[rSCAN] F (P63/m): calculated smallest direct gap = 4.056 eV